DFT-PBEsol gives AlFe7 (space group Fm-3m) a mean density of states in a window of roughly ±0.2 eV centred on EF of 1.360 states/eV per atom, a spin polarization near the Fermi level of 6.68 % and a maximum site-projected spin moment of 2.126 μ_B. DFT-HSE06 gives CoPtPd2Si5 (space group P3m1) (+3% uniaxial strain along [0001]) a mean density of states in a window of roughly ±0.2 eV centred on EF of 0.257 states/eV per atom and a uniaxial stress (+ tensile, − compressive) of 3.402 GPa. DFT (LDA) predicts that Au2Rh6Ti (space group Immm) has a mean density of states in a window of roughly ±0.2 eV centred on EF of 1.204 states/eV per atom. DFT-PBEsol predicts that Ga3CoTi4 (space group Pmm2) has a mean density of states in a window of roughly ±0.2 eV centred on EF of 0.811 states/eV per atom. DFT-r2SCAN gives NiRuScGe2 (space group I-4m2) a mean density of states in a window of roughly ±0.2 eV centred on EF of 0.459 states/eV per atom. DFT-HSE06 gives In4AuLiSr2 (space group Amm2) a mean density of states in a window of roughly ±0.2 eV centred on EF of 0.327 states/eV per atom. DFT-PBEsol gives Al4N2PAs (space group Cm) a mean density of states in a window of roughly ±0.2 eV centred on EF of 0.090 states/eV per atom. DFT-PBEsol gives CuZr (space group R-3m) a mean density of states in a window of roughly ±0.2 eV centred on EF of 1.042 states/eV per atom, an average Fermi velocity of 3.989 10⁵ m/s and a ΔE (vs. Cm phase) of 325.6 meV/atom.